With WC, we obtain for ScPtNiSn (F-43m) an electronic density of states near the Fermi level (within about 0.2 eV) of 0.584 states/eV per atom and a mean magnitude of the group velocity on the Fermi surface of 4.575 10⁵ m/s. Calculations on MgCd2Zn2O5 (R3m) (-1% biaxial strain in the (10-10) plane) with DFT-HSE06 yield a calculated lowest direct bandgap of 1.776 eV, an E_strain of 1.510 meV atom⁻¹ and an average in-plane normal stress (+ tensile, − compressive) of -1.763 GPa.